Simulation summary

Zr₅Al₃C(101̄0)/HoTe(100) junction | r2SCAN+rVV10 | work of interfacial separation 1.33 J/m2 | shortest interatomic distance across the interface 2.82 angstrom | contact potential difference 1.35 eV